Formula & Symmetry & System & Method & Calculated direct band gap [eV] \\
\hline
InGa$_{3}$Al$_{2}$As$_{6}$(100) & C2, #5 & 6.1-Å-thick slab & HISS+SOC & 1.113 \\